amorphous InGaZnO4, In atom (bonded to 6 O; 3.20 Å from the defect) at an O vacancy holding one H (charge -1; as H on metal; the missing O was bonded to 1 In and 3 Zn; nearest metals In at 1.4 Å, Zn at 2.2 Å, Zn at 2.4 Å, Zn at 3.0 Å and In at 3.2 Å) by r2SCAN (remark: such values missed their lab check, which had only other elements; a learned potential made the glass; metals trap two of the electrons, and in HSE06 such forms are almost never as stable as charge +1; includes a lasting rearrangement of the glass) → ¹¹⁵In NQCC (C_Q) -117 MHz, quadrupolar asymmetry parameter ηQ 0.64